DFT results

## AlTaTiW (F-43m, No. 216), (110) facet, film 4.5 angstroms in thickness
HSE06 results
work function: 4.25 eV

## CGaTa2 MAX phase, lutetium substitutional on tantalum, 1 out of 16
r²SCAN results
lattice constant a: 3.122 Å
lattice constant c: 13.61 Å
mean distance from the doped site to its 3 nearest neighbours: 2.313 Å
change in volume per atom: 1.335 %

## Rh3W (P63/mmc, No. 194), (10-10) facet, film 14.1 angstroms in thickness
r²SCAN results
mean distance to the nearest neighbour: 2.651 Å
distance between the film's outermost nuclei: 12.46 Å
shortest distance between two atoms: 2.594 Å

## Pd5SSc (P4/mmm, No. 123), neutral interstitial scandium, simulation box of 28 atoms
PBEsol results
density of states within about 0.4 eV of the Fermi level: 0.381 states/eV per atom

## AlAuHf (P63/mmc, No. 194), neutral aluminum vacancy, simulation box of 36 atoms
r²SCAN results
density of states within about 0.4 eV of the Fermi level: 0.565 states/eV per atom

## CuIr2Si3Sr2 (Amm2, No. 38)
PBEsol results
elastic Debye temperature: 354.2 K

## PdAu4Al (Amm2), (010) surface, 8.0 Å film
N12 results
density of states within about 0.2 eV of the Fermi level: 0.425 states/eV per atom

## AgGaPdPt (P4mm, No. 99)
HSE06 results
elastic constant C33: 186.2 GPa
elastic constant C44: 65.00 GPa
Poisson's ratio (Hill average): 0.343